First-principles data

Q: What does r2SCAN+rVV10 give for the etch step H(g) → H (on its neighbour O), with none of the surface's bonds parted, though O-Si is stretched to 2.3 Å (the first reaction of H• near the Si-O back bond of (*O)2(*S)SiF; S in place of one of the site's O neighbours) on hydroxylated low-cristobalite SiO2(101) with 4.9 non-geminal silanols per nm² (lateral cell area of 1.63 nm²)?
A: The O-H distance of the newly formed bond in the product is 0.97 Å.